compound, symmetry, system, theory, dNN(Na–As) at q = 0 [Å], displacement of Na from the lattice site in charge state 0 [Å], dNN(Na–As) at q = -1 [Å], displacement of Na from the lattice site in charge state -1 [Å], dNN(Na–As) at q = -2 [Å], displacement of Na from the lattice site in charge state -2 [Å]
InAl3As4, P-43m, "Na on Al's site, an ordered alloy", HSE06 hybrid DFT, 2.72, 0.27, 2.68, 0.28, 2.66, 0.03